First-principles data

Q: What does r²SCAN give for a neutral missing Au atom in Ba₂Au (I4/mcm, #140) (cell size N_atoms = 24)?
A: The density of states within about 0.4 eV of the Fermi level is 0.977 states/eV per atom.

Q: What does GGA-PBEsol give for β-WB(100) (6.3 Å slab)?
A: The work function is 4.85 eV.

Task: estimate the HSE result for Al substituting for Mo in NbMoSi2C4 (P3m1) (1 in 4).
Answer: density of states within about 0.4 eV of the Fermi level 0.285 states/eV per atom

Q: What does optB88-vdW give for La2Pd5P2 (P4/mmm)?
A: The density of states within about 0.4 eV of the Fermi level is 0.310 states/eV per atom.

Q: What does LDA give for LaCu₂P₂ (P3̄m1, #164) (remark: doubtful: it includes the strain energy of another functional's geometry)?
A: The energy of formation is -0.70 eV per atom.

Task: estimate the r²SCAN result for Au4SiGeO6 (P1).
Answer: density 9.177 g/cm³, lattice constant c 6.584 Å and mean distance from Si to its 4 nearest neighbours 1.639 Å

Q: What does HSE give for Hg₃STe₂(010) (Cmc2₁, #36) (7.7 Å slab)?
A: The ionization potential is 5.57 eV.

Q: What does vdW-DF3-opt2 give for Sc₃Cu₂Al(101) (P4/mmm, #123) (12.3 Å slab) (remark: doubtful: it includes the strain energy of another functional's geometry)?
A: The surface energy is 1.77 J/m².

Task: estimate the HISS result for Ir₅Pt (P4/mmm, #123).
Answer: density of states within about 0.2 eV of the Fermi level 0.729 states/eV per atom

Q: What does r²SCAN give for a (11-20) film of CuFeSb (about 8 Å thick, with Au for the outermost Cu)?
A: The net moment is 0.94 μB per atom.

Task: estimate the r²SCAN result for a neutral native Cs interstitial in Cs₃CdCl₅ (I4/mcm, #140) (36-site supercell, all Δμ = 0 relative to the elemental phases).
Answer: defect formation energy 0.36 eV

Q: What does r2SCAN+rVV10 give for a neutral missing As atom in VPd₅As (P4/mmm, #123) (28-site supercell, all Δμ = 0 relative to the elemental phases)?
A: The defect formation energy is 2.24 eV.

Task: estimate the r2SCAN+SOC result for a neutral missing Zn atom (site 1 of 4) in HfZr₃Zn₈ (P3m1, #156) (cell size N_atoms = 36).
Answer: density of states within about 0.4 eV of the Fermi level 0.918 states/eV per atom

Task: estimate the GGA-PBEsol result for Ni3AgSn3 (Cm) (remark: without LO-TO splitting).
Answer: top optical phonon 251 cm⁻¹

Q: What does PBEsol+DMFT give for YRhCd₄ (F4̄3m, #216)?
A: The largest lasting moment of a d shell in the paramagnet is 0.024 μB, the largest instantaneous moment of a d shell is 1.117 μB and the mass enhancement of the quasiparticles is 1.053.

Q: What does HSE give for HfZr3Ni4Ga2Sb2 (C2)?
A: The volume is 17.8 Å³ per atom.